Calculated properties

PBEsol + dilute-defect thermodynamics predicts that Al vacancy in Ni5Al3 (Cmmm) (site of multiplicity 4 and symmetry m2m, with the a axis shorter than b) (remark: the same calculation in r2SCAN missed its lab check on diffusion in compounds) has an Arrhenius formation energy at 300 °C at exact stoichiometry of 2.05 eV, an effective formation energy at 300 °C with 0.2 at.% excess Al of 2.32 eV and an effective formation energy at 300 °C with 0.2 at.% excess Ni of 1.77 eV.
r2SCAN on r2SCAN+rVV10 geometries predicts that a surface Hf atom (bonded to 5 O, and to O of the adsorbate; 0.8 Å below the adsorbate-free surface's top heavy atom) beside intact adsorbed MeOH on bare (001) surface of monoclinic HfO2 (adsorption density 0.95 nm⁻²) (remark: the surface is metastable, as it has a lower form; at best metastable, as a reacted form is lower) has a ground-state Bader charge of Hf of 2.62 e and a net Bader charge of the core-ionized hafnium atom, core-hole charge included of 2.75 e.
r2SCAN+rVV10//rev-vdW-DF2 gives the H-transfer step from adsorbed CH3C(O)NC to the Ni(111) surface, CH3C(O)NC* → CH2C(O)NC* + H* (remark: the same calculation in rev-vdW-DF2 missed its lab check) an E_TS − E_IS, with the adsorbed reactant as initial state of 1.29 eV.
ωB97M-V//ωB97X-D3(BJ) gives the gas-phase DEA reaction CrCl2 + e⁻ → CrCl + Cl⁻ (remark: not checked against measurements) a 0 K thermochemical threshold energy of 0.22 eV.
PBE0-D3(BJ) on r2SCAN+rVV10 geometries gives the reaction Si-O + H2S → Si-SH + H-O of one molecule with one Si-O bond in organosilicate glass (SiCOH) with CH3/Si = 2/3 (Si27C18O45H54 model) (a single typical 1.62 Å bond between the attacked Si (bound to 3 O, 1 C) and the leaving O (bound to 2 Si, bond angle 150°)) (remark: the glass is a bond-switching model) a theoretical E_g (Γ point, unreacted cell without the molecule) of 7.91 eV, a theoretical E_g (supercell, Γ, pre-reaction complex) of 6.75 eV, a theoretical supercell bandgap at the Γ point in the transition state of 6.46 eV and a theoretical cell bandgap at the Γ point after the reaction of 7.11 eV.
ωB97M-V//r2SCAN+rVV10 with a CCSD(T) cluster correction gives the etch step (*N)2(*NH)Si(NH2) + HF(g) + HF(g) → (*N)2(*NH)SiF + HF(g) + NH3(g) (HF replacing NH2, with a second HF as the proton's relay) on β-Si3N4(0001) passivated by 6.0 NH2 and 6.0 NH per nm² (lateral cell area of 1.50 nm²) (remark: r2SCAN+rVV10 missed its lab check on barriers; a higher saddle may lie on the way; the saddle covers only a later part of the step; the saddle covers only part of the step) a reverse activation barrier relative to the adsorbed products of 1.56 eV.
r2SCAN + transition-state theory predicts that interstitial H in amorphous In-Zn oxide (In:Zn = 2:1) (remark: a learned potential made the glass; the activation energy is too high, to judge by measurements) has a SD over samples of the activation energy for defect diffusion (charge +1, 100–400 °C) of 0.17 eV.
DFT-PBEsol predicts that Rh on Ni's site in NiSi2 (Fm-3m) (remark: not checked against measurements) has a hydrostatic strain-induced shift in formation energy at ΔV/V = -1.5% of 74 meV, a hydrostatic strain-induced shift in formation energy at ΔV/V = +1.5% of -68 meV, a change in defect formation energy at -2% biaxial strain in the (001) plane of 56 meV, a change in defect formation energy at +2% biaxial strain in the (001) plane of -51 meV, a strain-induced shift in formation energy, uniaxial stress along [100], ε = -1% of 9 meV and a strain-induced shift in formation energy, uniaxial stress along [100], ε = +1% of -7 meV.
ωB97X-D3(BJ) gives the gas-phase reaction Al(CH3CH(CH3)O)(CH3)2 + Si(NH2)4 → Al(NHSi(NH2)3)(CH3)2 + CH3CH(CH3)OH (second reactant: a molecular model of an amino group; surface modeled: silicon nitride) (remark: the new group bends back onto the metal, which a surface may not allow) a Δ_rS(298 K, 1 bar) of -8.3 J/(mol K) and a ΔZPE of reaction of 2.2 kJ mol⁻¹.
ωB97M-V/C-PCM//B3LYP-D4 gives aq. H2O2 oxidation of InCl2(H2O)-AsH2 (In-As bond, InAs cluster model) (3 extra explicit H2O, [etchant] = 1 M, multistep oxidation pathway) (remark: this method missed its lab check; B3LYP-D4 and ωB97M-V disagree, so the saddle may be misplaced; probably too high, as this functional overestimates saddles with a long O-O bond; the metal has fewer neighbors than in many solids, so may react far more easily than its film; the metal may hold too few waters; ωB97M-V's barriers on metals are below measured ones) a largest free energy barrier at 25 °C measured from the reactants or any preceding minimum of 114.6 kJ mol⁻¹ and a log10(k_Eyring/s⁻¹) per bond at 25 °C with 1 mol/L etchant of -7.3.
ωB97M-V/SMD//B3LYP-D4 predicts that the aqueous cleavage of the B-O bond of [B(OH)F2-OSiH3]⁻ (a cluster model of borosilicate glass) by water (3 further explicit waters, in pure water, an alternative to the lowest path found, dissociative path) (remark: this method missed its lab check; rough, as a constrained structure stands in for a saddle) has a largest free energy barrier at 25 °C measured from the reactants or any preceding minimum of 110.0 kJ mol⁻¹.
ωB97M-V/SMD//B3LYP-D4 gives the fourth transition state in the aqueous cleavage of the Si-O bond of SiF3-OSiH3 (a cluster model of SiO2) by water (helped by F⁻) (3 further explicit waters, etchant at 1 mol/L, associative path; at this point: Si-F breaks and H transfer) a Si-O WBO (bond to leaving group) of 0.62, an IAO atomic charge at the Si centre of 1.96 e and an intrinsic atomic orbital (IAO) charge of the departing oxygen of -1.04 e.
DFT-r2SCAN predicts that a near-interface V_O at the cation-terminated In0.5Ga0.5As(001)/Al2O3 interface (3.3 Å into the amorphous Al2O3 from interface 2, the lower cation-terminated (001) face of In0.5Ga0.5As against Al2O3, at a site bonded to 3 Al) (remark: one site in one model; a nearby site is lower; a lower state of another sort isn't counted; a lower structure may be missing; the same calculation in HSE06 missed its lab check) has an effective correlation energy U (negative for negative-U behavior), charge state +1 of -1.28 eV.
r2SCAN+rVV10//rev-vdW-DF2 predicts that W(110) with adsorbed CH3N(C)CH (remark: the same calculation in rev-vdW-DF2 missed its lab check) has a reaction energy to form it from the gases CH4, NH3 and H2 of 2.55 eV.
LAK + Boltzmann transport with a constant mean free path gives RhSn4 (I41/acd, #142) (structure optimized with r2SCAN) (remark: not checked against measurements) a Δρ_⊥/ρ_0 (orbital, averaged over three axes, Bλ = 100 T·nm) of 5.4 %, a Δρ_⊥/ρ_0 (orbital, averaged over three axes, Bλ = 1000 T·nm) of 95 %, an ordinary (orbital) longitudinal magnetoresistance averaged over three axes at a field–mean-free-path product of 100 T nm of 2.2 % and an ordinary (orbital) longitudinal magnetoresistance averaged over three axes at a field–mean-free-path product of 1000 T nm of 26 %.
transition-state theory on r2SCAN+rVV10 gives the etch step (*O)3Si(CH3) + HF(g) + NH3(g) → (*O)2SiF(CH3) + *OH + NH3(g) (HF breaking the Si-O back bond, with NH3 as the proton's relay) on a-SiO2 surface at a coverage of 4.1 Si-CH3 nm⁻² (reaction site: Si, initial bonds to O: 1.61, 1.64 and 1.66 Å, to C: 1.84 Å, bond broken: 1.66 Å, cell area: 1.45 nm²) (remark: this method missed its lab check on barriers; may include the release of crowding strain; one patch of a glass that a learned potential made; one site of one small amorphous model) a log10 of the forward rate constant (s⁻¹) at 25 °C, starting from the adsorbed reactant of 5.8, a log10 of the forward rate constant (s⁻¹) at 250 °C, starting from the adsorbed reactant of 8.3 and a log10 of the forward rate constant (s⁻¹) at 600 °C, starting from the adsorbed reactant of 9.6.
RPBE on r2SCAN geometries gives interstitial Co in Zr (P63/mmc, #194) (remark: not checked against measurements) a solution energy of Co relative to bulk Co of 0.69 eV.
r2SCAN+rVV10 gives AlMe2Cl adsorbed on GaN(0001), with H on three in four of the top Ga atoms (coverage 0.95 per nm², intact) (remark: the slab has an unscreened polarization field; a bond of the surface opens) a slab deformation energy of 1.03 eV, a distortion energy of the adsorbate, E_dist,ads of 1.45 eV, an interaction energy of the deformed adsorbate and surface of -4.42 eV and a nonlocal dispersion component of E_ads of -0.46 eV.
DFT-r2SCAN predicts that O-site N in ordered Hf0.5Zr0.5O2 (Pc, #7) (ordered alloy, lowest-energy configuration for each charge state) (remark: not checked against measurements) has a trap level E_t − E_v (2+/+) of 1.02 eV, a pressure coefficient of ε(+2/+1) − E_V of -9 meV/GPa and a ∂(E_CBM − ε(+2/+1))/∂P of 22 meV/GPa.
r2SCAN-D4/SMD//B3LYP-D4 with no outer waters gives the aqueous equilibrium [Ce(H2O)9]⁴⁺ + H2PO4⁻ ⇌ [Ce(H2PO4)(H2O)8]³⁺ + H2O (ligand, in any protonation state: phosphate) (remark: the same calculation in ωB97M-V/SMD missed its lab check; the method's mean absolute error on like measurements is 8.8 log units) a log K for binding at 25 °C of 12.6.
HSE06 ΔSCF on r2SCAN geometries gives Sn-site Sb adjacent to a vacant Sn site in rutile SnO2 (P42/mnm, #136) (charge -3, atom: O with 2 Sn at 1.92 to 1.95 Å, 2.2 Å from the defect) (remark: such values missed their lab check) an O 1s BE shift vs. pristine crystal of -2.66 eV.
r2SCAN-D4/SMD//B3LYP-D4 gives the aqueous cleavage of the Si-O bond of Si(CH=CH2)(OH)2-OSiH3 (a cluster model of a low-k film or a silane's monolayer) by acid hydrolysis with H3O⁺ (1 M etchant, 3 more waters treated explicitly, associative channel) (remark: this method missed its lab check; probably too high, as the hydronium must stay beside the bond) a Gibbs free energy of the reactant complex relative to the separated reactants at 25 °C of 27.5 kJ mol⁻¹, a G(TS1) − ΣG(isolated reactants) at 25 °C (Si–O bond formation and 2 H transfers) of 81.9 kJ mol⁻¹, a G(adduct intermediate) − G(separated reactants) at 25 °C of 81.5 kJ mol⁻¹ and a Gibbs free energy change from the separated reactants to the product complex at 25 °C of 40.9 kJ mol⁻¹.
RPBE//rev-vdW-DF2 predicts that the surface reaction Ir(CH3)F5(ads) + H(ads) → IrF5(ads) + CH4(ads) on Al/Ir-terminated IrAl(110) (remark: this method puts whole depositions too far uphill) has a reaction energy with each species adsorbed separately of -1.05 eV.
rev-vdW-DF2 predicts that adsorbed NO on silicon-terminated MoSi2(10-11) (hexagonal polymorph) (remark: this method missed its lab check on binding energies; some starts fell apart, so it may be short-lived) has a G_ads (harmonic), 10 Pa, 200 °C of -1.21 eV, a G_ads (harmonic), 10 Pa, 300 °C of -0.94 eV and a G_ads (harmonic), 10 Pa, 400 °C of -0.68 eV.
B2GP-PLYP-D3(BJ)//ωB97X-D3(BJ) predicts that the electron-attachment-induced fragmentation of vapor-phase SiCl3I into SiCl2I⁻ and neutral Cl (remark: not checked against measurements) has a 0 K thermochemical threshold energy of 1.47 eV.
r2SCAN+rVV10 gives NO2-adsorbed hydroxylated α-Al2O3 (0001) surface, 15.3 bridging OH groups/nm² (molecular adsorbate, areal density 0.73 nm⁻²) a slab deformation energy of 0.02 eV, a distortion energy of the adsorbate, E_dist,ads of 0.01 eV, an interaction energy of the deformed adsorbate and surface of -0.40 eV, a nonlocal dispersion component of E_ads of -0.14 eV, a ΔZPE of adsorption of 0.03 eV and an ω_max of the adsorbate (harmonic) of 1663 cm^-1.
ωB97M-V without VV10//ωB97X-D3(BJ) predicts that gaseous OsO2 (name: osmium dioxide) has a permanent electric dipole moment of 1.99 D.
DFT-r2SCAN gives F on O's site in amorphous In-Ga-Zn oxide (In:Ga:Zn = 1:4:1) (mean over sites) (remark: a learned potential made the glass; not checked against measurements; some of its traps are shallow in r2SCAN, and may ionise in a larger cell) a trap depth E_c − E_t (+/-) of -0.67 eV.
DFT-r2SCAN predicts that an ordered alloy with Be substituting for 1 of 8 Ga atoms in GaAs (F-43m, #216) (F-43m Ga7BeAs8 cell, zero net charge, (111)[11-2] shear deformation with all other strains free to relax) has a Cauchy shear stress at 21% shear strain of 5.18 GPa, a Cauchy shear stress at 24.5% shear strain of 5.67 GPa, a Cauchy shear stress at 28% shear strain of 6.06 GPa, a Cauchy shear stress at 31.5% shear strain of 6.37 GPa, a Cauchy shear stress at 35% shear strain of 6.60 GPa and a Cauchy shear stress at 38.5% shear strain of 6.70 GPa.
ωB97M-V//ωB97X-D3(BJ) gives the gas-phase reaction HfCl4 + B(OH)(OSiH3)2 → Hf(OB(OSiH3)2)Cl3 + HCl (second reactant: a molecular model of boron's hydroxyl; surface modeled: silica) (remark: not checked against measurements) a reaction Gibbs energy Δ_rG at 100 °C and 1 bar of 12.6 kJ mol⁻¹, a reaction Gibbs energy Δ_rG at 200 °C and 1 bar of 15.1 kJ mol⁻¹, a reaction Gibbs energy Δ_rG at 300 °C and 1 bar of 17.6 kJ mol⁻¹ and a reaction Gibbs energy Δ_rG at 400 °C and 1 bar of 20.2 kJ mol⁻¹.
r2SCAN+rVV10 predicts that HfO2:(Al,Nb) in the polar Pca2₁ phase, on 12.5% and 12.5% of cation sites respectively (fully relaxed (zero stress), one Hf24Al4Nb4O64 SQS realization, single ferroelectric domain, Voigt axes 1 ∥ long lattice vector and 3 ∥ P counted from fluorite) (remark: not checked against measurements) has a piezoelectric modulus e33 of -2.09 C/m², a piezoelectric modulus e31 of -3.73 C/m², a piezoelectric modulus e32 of -2.04 C/m², a piezoelectric modulus e15 of -0.70 C/m² and a piezoelectric modulus e24 of 0.43 C/m².
CCSD(T)//ωB97X-D3(BJ) predicts that the gas-phase dissociative ionization e⁻ + Ir(C2H4)(CO) → Ir(CO)⁺ + C2H4 + 2 e⁻ (remark: not checked against measurements) has a 0 K thermochemical threshold energy of 10.26 eV.